Calculated properties

- AgGaTe<sub>2</sub>(110) on a TiO<sub>2</sub>(100) [P4<sub>2</sub>/mnm] substrate: r2SCAN+rVV10 work per unit area to separate the interface into two free surfaces 0.474 J m-2, shortest interatomic distance across the interface 1.95 Å, dipole potential step across the interface -0.235 eV